DFT results

Within r2SCAN + Landauer transport, cobalt at the Σ5 [001](310) symmetrical tilt grain boundary in fcc copper (substituting for Cu, 4.95 solute atoms per nm²) (remark: this method missed its lab check on pure metals' clean boundaries; the functionals differ widely on the added resistance; what a magnetic solute adds depends strongly on the functional) is found to have a specific resistance of one spin channel alone (spin up) of 0.299 fΩ m² and a specific resistance of one spin channel alone (spin down) of 0.434 fΩ m².